Formula, Symmetry, Case, Theory, Remark, Result
amorphous InGaZnO4 (cooled at 3 K/ps), -, "O atom (bonded to 3 Ga; 3.31 Å from the defect) at an O vacancy (charge +2; the missing O was bonded to 1 In and 1 Ga; nearest metals In at 2.3 Å, Zn at 2.9 Å, Ga at 3.1 Å, In at 3.2 Å and In at 3.3 Å)", DFT (r2SCAN), "not checked against measurements; a learned potential made the glass; includes a lasting rearrangement of the glass; without the cell's charged background, about 0.2 eV higher per unit of positive charge; with the core hole its sign may differ", initial-state O 1s binding-energy shift (relative to its element's mean in the defect-free film) 0.26 eV; initial-state O 1s binding-energy shift (relative to the same atom without the defect) 0.02 eV
"Si(100)-(2×1), with one H on each dimer atom", -, "band of the C-C stretch of CH bonded to two C (mixed with the bend of CH bonded to two C; the highest in wavenumber of 3 such; one mode per cell) at the reacting site after the step Si-H* + CoCp2 → Si-C5H5* + CoH(C5H5), 1.2 nm² cell", rev-vdW-DF2, not checked against measurements; the product may have lower forms, "infrared intensity (per cell, field normal to the surface) 0.1 km/mol"
(0001)-oriented α-Al2O3 with its surface hydroxylated to 15.3 bridging OH per nm², -, "surface O atom (bonded to 2 Al, and to Zr of the adsorbate; level with the adsorbate-free surface's top heavy atom; one of 2 alike) beside the adsorbed product of the step O-H* + O-ZrCl3* → (O)2ZrCl2* + HCl (earlier: ZrCl4 binds at O-H and loses Cl as HCl), surface coverage 0.73 nm⁻²", HSE06 ΔSCF on r2SCAN+rVV10 geometries, "its lab check passed, but had no case like this; the product may have lower forms", core-level O 1s binding-energy shift (relative to the substrate's own line) 0.00 eV
the aqueous cleavage of the Ge-O bond of Ge(OH)3-OGe(OH)3 (a cluster model of GeO2) by F⁻, -, "no further explicit waters, etchant at 1 mol/L, associative path", PBE0-D3(BJ)/SMD//B3LYP-D4, this method missed its lab check; the change with temperature is unreliable; the vibrations don't confirm a saddle; with so few waters the barrier may be far off, "log10 of the Eyring rate per bond in s⁻¹ (80 °C, 1 mol/L of etchant) 4.8"
"otherwise clean Si0.5Ge0.5(001)(2×1) of an unrelaxed epilayer lattice-locked to silicon, −2.0% biaxial strain", -, "reaction BCl* → B* + Cl* (decomposition of an adsorbed fragment; the group's Cl moves to a surface Ge atom that is bonded to its site) bridging neighbouring atoms of two dimers in one row (Si and Si), slab model with a 2.36 nm² lateral cell", r2SCAN+rVV10, "not checked against measurements; a state with two lone dangling bonds may have a lower, spin-polarized form; one random arrangement of the alloy; the reference surface relaxed to a lower form", reaction energy 0.41 eV
hexagonal BeO, "P63mc, No. 186", "cleavage on the (0001) plane, wurtzite, cleaved between planes 1.65 Å apart, Be-terminated on one face and O-terminated on the other", HSE06 on r2SCAN geometries, not checked against measurements; may depend on the slab's thickness; may be of another magnetic state, "relaxed work of separation (both faces together, in the 1×1 cell) 9.39 J/m²"
beta-Ga2O3, C2/m, "N on O's site next to a vacancy of Ga, on the Ga site with 4 O neighbours at a mean 1.84 Å and the O site with 3 Ga neighbours at a mean 1.87 Å, net spin 2 μB at charge 0 and 1 μB at charge -1", DFT (r2SCAN), one charge is never the lowest (negative U); this method missed its lab check, transition level above valence band (0/-1) 2.02 eV; transition level below conduction band (0/-1) 1.01 eV
orthorhombic PtSi, "Pnma, No. 62", "cleavage on the (001) plane, MnP-type, b < a < c, cleaved between atomic layers 0.98 Å apart, both faces Si-terminated", DFT (r2SCAN), "in r2SCAN the structure is unstable, or nearly so, even before it's strained", traction (at a rigid opening of 0.15 Å) 15.5 GPa; traction (at a rigid opening of 0.3 Å) 23.5 GPa; traction (at a rigid opening of 0.45 Å) 26.4 GPa; traction (at a rigid opening of 0.52 Å) 26.6 GPa; traction (at a rigid opening of 0.6 Å) 26.3 GPa; traction (at a rigid opening of 0.8 Å) 23.3 GPa
unmodified aluminum (111), -, "ordered monolayer of the phosphonic acid C6H7O3P (R-PO(OH)2 → RPO3* + H2, R = phenyl), 2-molecule cell, 4.84 molecules/nm²", BEEF-vdW on rev-vdW-DF2 geometries, not checked against measurements, work function of the uncoated surface 4.29 eV
gas-phase electron-impact dissociative ionization TiCl3(NCO) + e⁻ → Cl⁺ + TiCl2(NCO) + 2e⁻, -, -, CCSD(T)//ωB97X-D3(BJ), not checked against measurements; some of this molecule's thresholds have a large triples correction, thermochemical threshold energy at 0 K 16.91 eV
α-quartz O2Si, -, "P incorporated on the Si sublattice paired with Ga incorporated on the Si sublattice (P_{Si}–Ga_{Si}), most favourable atomic arrangement for each defect charge", hybrid DFT (HSE06), the supercell may bias an open shell's anisotropy; not checked against measurements, "lowest principal value of the elastic dipole (positive if it expands the crystal) (charge +1, Fermi level at the valence band top) -6.2 eV; middle principal value of the elastic dipole (positive if it expands the crystal) (charge +1, Fermi level at the valence band top) 0.4 eV; highest principal value of the elastic dipole (positive if it expands the crystal) (charge +1, Fermi level at the valence band top) 5.1 eV"
amorphous In-Ga-O with In:Ga = 2:1, -, "O atom (bonded to 2 In and 2 Ga; 2.51 Å from the defect) at an O vacancy holding two H (charge 0; as two H on metals; the missing O was bonded to 1 In and 2 Ga; nearest metals Ga at 1.9 Å, Ga at 2.0 Å, In at 2.5 Å, In at 3.1 Å and In at 3.3 Å)", LAK on r2SCAN geometries, such values missed their lab check; a learned potential made the glass, quadrupole coupling C_Q of ¹⁷O -2.25 MHz
the reaction SiH3Cl* → SiH3* + Cl* on Si-terminated CoSi2(111) precovered with 5.4 Co per nm², -, 1.12 nm² cell, RPBE//rev-vdW-DF2, not checked against measurements; an adsorbed state may be short-lived; it may split as it lands, reaction energy (each species adsorbed separately) -0.44 eV
amorphous In-Ga-O with In:Ga = 1:1, -, "Ga atom (neighbours O at 1.84, 1.85 and 1.87 Å; H at 1.65 Å; nearest metal Ga at 2.98 Å; 1.65 Å from the defect) at an O vacancy holding two H (charge 0; as two H on metals; the missing O was bonded to 3 Ga; nearest metals Ga at 1.6 Å, Ga at 2.1 Å, Ga at 2.4 Å, In at 3.3 Å and Ga at 3.4 Å)", HSE06 on r2SCAN geometries, such values missed their lab check; a learned potential made the glass; includes a lasting rearrangement of the glass, quadrupole coupling C_Q of ⁷¹Ga -16.0 MHz; field-gradient asymmetry η 0.38
protonolysis reaction Mo(CH3O)F5(g) + CH3OH(g) → Mo(CH3O)2F4(g) + HF(g), -, -, PW6B95-D3(BJ)//ωB97X-D3(BJ), the same calculation in ωB97M-V missed its lab check on activation energies, "activation enthalpy at 298 K (from separated reactants, singlet path) 36.2 kJ/mol"
heavily doped SiGe (F-43m) with 1.56% substitution of Ge by Pb ([Pb] = 3.7×10²⁰ cm⁻³), -, "ordered alloy supercell, periodic charge-neutral doping, pristine r2SCAN lattice constants, SOC not included", DFT (r2SCAN), not checked against measurements, number of free carriers per dopant in the host's bands 0.00
β-Si3N4(0001) with 6.0 NH2 and 6.0 NH per nm², -, "etch step (*N)2(*NH)SiCl + HF(g) + H2O(g) → (*N)2SiClF···*NH2 + H2O(g) (HF adding across the Si-N back bond (to *NH), with H2O as the proton's relay), 1.50 nm² cell", HSE06-D3(BJ)//r2SCAN+rVV10 with a CCSD(T) cluster correction, r2SCAN+rVV10 missed its lab check on barriers, activation barrier (from the adsorbed state) 1.93 eV; transition-state energy (relative to the separated reactants) 0.62 eV; reverse barrier (from an intermediate) 1.06 eV
an extra Ni atom in amorphous GeSe, -, "charge +2, Fermi level at mid-gap, mean over cells' lowest sites", HSE06 on r2SCAN geometries, not checked against measurements; a learned potential made the glass, solution energy (against a free Ni atom) -3.26 eV
formation of CH2CHCH* and H* from CH2CHCH2* on the Al/Ir-terminated IrAl(110) slab with Al preadsorbed at an areal density of 3.9 nm⁻², -, slab area 1.02 × 10⁻¹⁴ cm² per cell, r2SCAN+rVV10//rev-vdW-DF2, not checked against measurements, reaction energy (each species adsorbed separately) -0.28 eV
anatase TiO2, I41/amd, "Zn on Ti's site, charge -1, spin 1/2, about C2v symmetry, nucleus: O with 2 Ti at 2.07 Å and 1 Zn at 2.21 Å, with the most spin", r2SCAN on HSE06 geometries, this charge is never the stable one; in a test radical the isotropic part was over 25% off the all-electron value, isotropic ¹⁷O hyperfine coupling a -99.8 MHz; axial ¹⁷O hyperfine coupling b (A∥ = a + 2b) -125 MHz
cubic Mo, "Im-3m, No. 229", "cleavage through a sheet of Ir on Mo sites in the (100) plane, Ir coverage 2.52 atoms nm⁻² or 1 per 4 primitive 1×1 cells, no net cell charge, cleavage through a 1.58 Å interlayer gap", PBEsol on rescaled r2SCAN geometries, the same calculation in r2SCAN missed its lab check; may be of another magnetic state, "change in the relaxed work of separation per Ir atom (its segregation energy from the crystal to the new surface, negative if it embrittles) -1.53 eV; relative change in the relaxed work of separation (from the pure crystal's) -8.9 %"
"the aqueous cleavage of the Ga-O bond of Ga(OH)2(H2O)-OSn(OH)3 (a cluster model of an oxide of In, Ga, Zn or Sn, such as IGZO or ITO) by HF", -, "3 further explicit waters, etchant at 1 mol/L, a path on which the metal first binds the new group", ωB97M-V/SMD//B3LYP-D4, "this method missed its lab check; the metal has fewer neighbors than in many solids, so may react far more easily than its film; the metal may hold too few waters; ωB97M-V's barriers on metals are below measured ones; forms with a further bridge, which can be much lower, were left out", "Gibbs energy barrier at 25 °C (largest rise from the reactants or any minimum reached first) 34.3 kJ/mol; log10 of the Eyring rate per bond in s⁻¹ (25 °C, 1 mol/L of etchant) 6.8"
hexagonal MoP, "P-6m2, No. 187", "Ca diffusing by the vacancy mechanism, replacing molybdenum, with a molybdenum-site vacancy as its partner", RPBE on r2SCAN geometries, the same calculation in r2SCAN missed its lab check; a structure wasn't relaxed in its final electronic state, activation energy of diffusion at a fixed vacancy concentration 3.48 eV
zircon (O4SiZr), -, "P incorporated on the Si sublattice paired with N incorporated on the O sublattice (P_{Si}–N_{O}), charge -1, spin 1/2, about C1 symmetry, nucleus: Zr with 8 O at 2.20 to 2.32 Å, with the most spin", hybrid DFT (HSE06), not checked against measurements; this charge is never the stable one, quadrupole coupling eQVzz/h of ⁹¹Zr -55.7 MHz; field-gradient asymmetry η 0.29
zincblende BN, -, "B vacancy paired with O incorporated on the N sublattice (V_{B}–O_{N}), spin-3/2 defect with charge +1 in a roughly C_3v configuration", PBEsol on HSE06 geometries, a state with opposed spins is lower; not HSE06's ground state, net spin on all the B atoms 0.08 electrons; net spin on all the N atoms 2.87 electrons; net spin on all the O atoms 0.06 electrons
"CrF3(01-12), fivefold site", -, "reaction Cr(NMe2)* + F* + HNMe2(g) → Cr(NMe2)2* + HF(g) at a top Cr atom (originally bonded to 5 F), periodic surface cell, 1.27 nm² in area", HSE06-D3(BJ)//r2SCAN+rVV10, not checked against measurements; a ligand is more a radical than an anion; a state may be metastable; another spin state is close in energy; electrons also move or pair; includes a change of distant moments; its electronic state is in doubt, reaction energy of the ligand's uptake 1.76 eV
"vacancy-compensated Ga-doped Pca2₁ Hf0.75Zr0.25O2, Ga on 12.5% of cation sites and vacancies on 3.12% of O sites", -, "stress-free, Hf21Zr7Ga4O62 SQS supercell, one configuration", DFT (r2SCAN), the polar phase is strongly distorted, mean static permittivity (at fixed strain) 23.5; static permittivity along the long axis a (at fixed strain) 19.4; static permittivity along b (at fixed strain) 24.7; static permittivity along the polar axis c (at fixed strain) 26.5
monoclinic Al3N4Y, "Cm, No. 8", "Re incorporated on the Y sublattice (Re_{Y}), atomically ordered alloy", DD-RSH-CAM, -, "distance from the Re atom to its nearest neighbour, N (charge +4) 1.79 Å; displacement of the Re atom from the lattice site (charge +4) 0.03 Å; distance from the Re atom to its nearest neighbour, N (charge +3) 1.83 Å; displacement of the Re atom from the lattice site (charge +3) 0.03 Å; distance from the Re atom to its nearest neighbour, N (charge +2) 1.90 Å; displacement of the Re atom from the lattice site (charge +2) 0.10 Å"
gas-phase dissociative electron attachment e⁻ + Y(allyl)3 → Y(allyl)2⁻ + allyl, -, -, ωB97M-V//ωB97X-D3(BJ), not checked against measurements; a ground state's spin is unsure, thermochemical threshold energy at 0 K 2.61 eV
"aq. H2SO5 oxidation of SiH2(OH)-GeH3 (Si-Ge bond, SiGe cluster model)", -, "3 extra waters included explicitly, relative to the preassociated etchant at 1 M, multistep oxidation path", r2SCAN-D4/SMD//B3LYP-D4, "this method missed its lab check; no saddle was found, so a constrained structure stands in for it", "Gibbs energy of the first transition state relative to the separated reactants (Si-O forms and 2 H transfers, 25 °C) 62.1 kJ/mol"
Zr(NEtMe)4 adsorbed on bare In0.5Ga0.5As(110), -, molecularly adsorbed at 0.51 per nm², HSE06-D3//r2SCAN+rVV10, the same calculation in r2SCAN+rVV10 missed its lab check; the alloy is an ordered stand-in, adsorption energy (negative if bound) -2.33 eV
polar Pca2₁ phase of Hf0.5Zr0.5O2 with 6.25 cat.% Ge and 6.25 cat.% Ce, -, "σ = 0, Hf14Zr14Ge2Ce2O64 SQS (one configuration), homogeneous P reversal through Pbcm, O anions traversing the metal planes", DFT (PBEsol), the same calculation in r2SCAN+rVV10 missed its lab check; real films switch at far lower fields, intrinsic coercive field from the path's steepest slope (forward) 17.2 MV/cm; intrinsic coercive field from the path's steepest slope (backward) 16.8 MV/cm